* gas-phase dissociative attachment (e + AlCl2(NC4H8) → NC4H8⁻ + AlCl2), ligand: pyrrolidino: PBE0-D3(BJ)//ωB97X-D3(BJ) (remark: not checked against measurements) thermochemical threshold energy at 0 K 3.31 eV
* dissociative ionization of gas-phase FeI2 by electron impact to give FeI⁺ + I + 2e⁻: CCSD(T)//ωB97X-D3(BJ) (remark: not checked against measurements; includes a large, rough spin-orbit shift) thermochemical threshold energy at 0 K 11.03 eV